| compound | space group | case | theory | remark | electron affinity [eV] | expt. |
|---|---|---|---|---|---|---|
| (112̄0)-oriented TiSiC₂ surface | P3m1, no. 156 | 4.9 Å film | HSEsol | - | 3.49 | - |
| half-Heusler ScNiSb | F-43m | (110) surface, 19.2 Å film | LDA | - | 3.69 | - |
| (110)-oriented anatase-type ZrO₂ surface | I4₁/amd, no. 141 | 7.0 Å film | PBEsol | - | 2.50 | ZrO2 (phase not stated): electron affinity 2.5 eV |
| (100)-oriented BaCdAsF surface | P4/nmm, no. 129 | 8.8 Å film | r2SCAN | - | 2.33 | - |
| (010)-oriented Al₄P₂AsSb surface | Cm, no. 8 | 6.1 Å film | HSE06 | doubtful: the step to a band edge, which was taken from another method's bands, may not hold here | 4.89 | - |
| CuPt-ordered InAlP2 | R3m | (11-20) surface, 6.0 Å film | PBE0@PBE | - | 4.36 | - |
| ordered GaTe₀.₅Se₀.₅ | - | freestanding sheet | PBE+D3(BJ) | doubtful | 3.82 | - |
| (010)-oriented PtPdSe₄ surface | P2₁/c, no. 14 | 5.9 Å film | PBE | - | 4.24 | - |
| (010)-oriented Cs₆InAs₃ surface | P2₁/m, no. 11 | 9.7 Å film | PBE | - | 1.79 | - |
| (101̄0)-oriented ordered Zr₀.₅Hf₀.₅C surface | R3̄m, no. 166 | 3.8 Å film | PBEsol | - | 3.26 | - |
| (010)-oriented LaYSc₂O₆ surface | Cm, no. 8 | 5.2 Å film | TPSS | - | 1.33 | - |
| ordered HfSe₀.₇₅S₁.₂₅ | Cm, no. 8 | freestanding sheet, 3 layers | PBE+D3(BJ) | - | 5.15 | - |
| H2Cd2O2BrCl | P3m1 | (11-20) surface, 9.2 Å film | PBE+D3 | - | 4.03 | - |
| Al4GeO8 | C2/m | (001) surface, 22.8 Å film | PBE | - | 4.62 | - |
| (110)-oriented cubic ScN surface | - | 9.5 Å film | PBEsol | - | 3.05 | - |
| (112̄0)-oriented Zn₃SSe₂ surface | P3m1, no. 156 | 8.0 Å film | LDA | - | 4.02 | - |